Computed values

We ran HSE06 on r2SCAN geometries on an O atom (bonded to 3 In and 1 Ga at 1.86 to 2.38 Å) in amorphous In-Ga-Zn oxide (In:Ga:Zn = 3:2:1) (defect-free, quenched sample 5) (remark: such values missed their lab check; a learned potential made the glass) and found that its quadrupole coupling C_Q of ¹⁷O is 3.74 MHz. We ran LAK on r2SCAN geometries on an O atom (bonded to 2 In and 2 Zn; 3.01 Å from the defect) at an O vacancy with one H 3.9 Å away (charge -1; as H on metal; the missing O was bonded to 2 In and 1 Ga; the metals nearest to the vacant site are In at 1.6 Å, In at 2.0 Å, In at 2.9 Å, In at 3.5 Å and Ga at 3.5 Å) in low-density amorphous InGaZnO4 (5.24 g/cm³) (remark: such values missed their lab check; a learned potential made the glass; metals trap two of the electrons, and in HSE06 such forms are almost never as stable as charge +1) and found that its quadrupole coupling C_Q of ¹⁷O is 3.53 MHz. We ran DFT (r2SCAN) on an O atom (bonded to 3 Ga at 1.85 to 1.89 Å) (the lower in coupling of 2 such) in In-Ga-O in the amorphous phase (In:Ga at. ratio 1:5) (defect-free, quenched sample 4) (remark: such values missed their lab check; a learned potential made the glass) and found that its quadrupole coupling C_Q of ¹⁷O is 5.31 MHz and its field-gradient asymmetry η is 0.15. We ran HSE06 on r2SCAN geometries on an O atom (bonded to 3 Ga; 2.89 Å from the defect) at an O vacancy holding one H (charge +1; as H on metal; the missing O was bonded to 2 In and 2 Ga; nearest metals Ga at 1.9 Å, Ga at 2.2 Å, In at 2.4 Å, In at 2.4 Å and Zn at 3.5 Å) in a-In–Ga–Zn–O with cation ratio In:Ga:Zn = 2:3:1 (remark: such values missed their lab check; a learned potential made the glass) and found that its quadrupole coupling C_Q of ¹⁷O is 6.56 MHz.